Y$_{2}$NiIn in P4/mmm, tetragonal | rMS-RPBEl | electronic density of states near the Fermi level (within about 0.2 eV) 0.621 states/eV per atom
NbVS$_{3}$Te in P3m1, trigonal | SCAN+rVV10 | electronic density of states near the Fermi level (within about 0.2 eV) 0.493 states/eV per atom | DOS spin polarization near E$_{F}$ 7.25 % | maximum local spin moment 0.952 μB
HfZr$_{2}$Au in P4/mmm, tetragonal | DFT-r2SCAN | electronic density of states near the Fermi level (within about 0.2 eV) 0.758 states/eV per atom | average Fermi velocity 2.780 10⁵ m/s
Ni2Co3Pd in P-6m2, -0.5% biaxial strain in the (11-20) plane | DFT-r2SCAN | electronic density of states near the Fermi level (within about 0.2 eV) 0.935 states/eV per atom | DOS spin polarization near E$_{F}$ -70.30 % | maximum local spin moment 2.034 μB | strain energy per atom 0.556 meV atom⁻¹ | mean biaxial stress (tension positive) -1.615 GPa
Ba$_{2}$Al in I4/mmm, tetragonal | DFT-HSE06 | electronic density of states near the Fermi level (within about 0.2 eV) 0.660 states/eV per atom | average Fermi velocity 4.887 10⁵ m/s | isotropic shear modulus μ (Hill approximation) 10.28 GPa | polycrystalline Young's modulus (Hill) 24.78 GPa | elastic stiffness coefficient c$_{11}$ 33.43 GPa | elastic stiffness coefficient c$_{12}$ 10.68 GPa
L12 VPd$_{3}$, +2.4% (111) biaxial strain | DFT-r2SCAN (remark: not the ground state; doubtful) | electronic density of states near the Fermi level (within about 0.2 eV) 0.884 states/eV per atom | average Fermi velocity 2.992 10⁵ m/s | DOS spin polarization near E$_{F}$ 52.08 %
NiZnGa in Amm2, orthorhombic | DFT-r2SCAN | electronic density of states near the Fermi level (within about 0.2 eV) 0.377 states/eV per atom
La2RuCuZn4 in Amm2 | DFT-r2SCAN | electronic density of states near the Fermi level (within about 0.2 eV) 0.503 states/eV per atom